DFT results

At the r2SCAN level, tin-119 Mössbauer spectra of Sr2Pt4Zn3Sn (space group P-4m2, no. 115) shows a Sn isomer shift relative to CaSnO3 or SnO2 of 1.75 mm/s, an electric quadrupole splitting at the tin nucleus of 0.41 mm/s, a tin electric field gradient (V_zz) of -4.95 ×10²¹ V/m² and a quadrupole asymmetry parameter for tin of 0.00. According to r2SCAN, tin-119 Mössbauer spectra of MnSnO4 (space group I41md, no. 109) has a Sn isomer shift relative to CaSnO3 or SnO2 of 0.08 mm/s, an electric quadrupole splitting at the tin nucleus of -0.70 mm/s, a tin electric field gradient (V_zz) of 8.48 ×10²¹ V/m² and a quadrupole asymmetry parameter for tin of 0.13. According to r2SCAN, the 119Sn Mössbauer spectrum of Pd6Sn2Te (space group P-62m) has a Sn isomer shift relative to CaSnO3 or SnO2 of 1.68 mm/s, an electric quadrupole splitting at the tin nucleus of -1.48 mm/s, a tin electric field gradient (V_zz) of 17.9 ×10²¹ V/m² and a quadrupole asymmetry parameter for tin of 0.00. At the r2SCAN level, tin-119 Mössbauer spectra of LaMg2GaSn (space group I4mm, no. 107) shows a Sn isomer shift relative to CaSnO3 or SnO2 of 1.85 mm/s, an electric quadrupole splitting at the tin nucleus of -0.88 mm/s, a tin electric field gradient (V_zz) of 10.6 ×10²¹ V/m² and a quadrupole asymmetry parameter for tin of 0.00. According to r2SCAN, the 119Sn Mössbauer spectrum of MgSn2 (space group R-3m) has a Sn isomer shift relative to CaSnO3 or SnO2 of 2.32 mm/s, an electric quadrupole splitting at the tin nucleus of 0.20 mm/s, a tin electric field gradient (V_zz) of -2.42 ×10²¹ V/m² and a quadrupole asymmetry parameter for tin of 0.00. According to r2SCAN, tin-119 Mössbauer spectra of Rh5GaSn2 (space group Pbam, no. 55) has a Sn isomer shift relative to CaSnO3 or SnO2 of 1.35 mm/s, an electric quadrupole splitting at the tin nucleus of -0.70 mm/s, a tin electric field gradient (V_zz) of 8.20 ×10²¹ V/m² and a quadrupole asymmetry parameter for tin of 0.42. At the r2SCAN level, tin-119 Mössbauer spectra of Rh2NiSn (space group I4/mmm, no. 139) shows a Sn isomer shift relative to CaSnO3 or SnO2 of 1.32 mm/s, an electric quadrupole splitting at the tin nucleus of 0.34 mm/s, a tin electric field gradient (V_zz) of -4.16 ×10²¹ V/m² and a quadrupole asymmetry parameter for tin of 0.00. At the r2SCAN level, tin-119 Mössbauer spectra of Ti3SnO8 (space group P2, no. 3) shows a Sn isomer shift relative to CaSnO3 or SnO2 of 0.08 mm/s, an electric quadrupole splitting at the tin nucleus of -0.35 mm/s, a tin electric field gradient (V_zz) of 3.91 ×10²¹ V/m² and a quadrupole asymmetry parameter for tin of 0.71.